DFT results

We ran r2SCAN + one-dimensional multiphonon theory with HSE06 coupling on the Br$_\text{O}$ defect in baddeleyite-type HfO$_{2}$ (O site with Hf coordination number 3 and average bond distance 2.08 Å, supercell moment 0 μB for charge +3, 1 μB for charge +2) (remark: it has rearranged away from the named sites; one charge is never the lowest (negative U); the host also self-traps holes; the repulsion is overstated; such values missed their lab check badly, and real capture can be far faster) and found that its hole capture cross-section σ$_{p}$ at 300 K via direct multiphonon emission, defect charge q = +2 before capture is 1e-24 cm².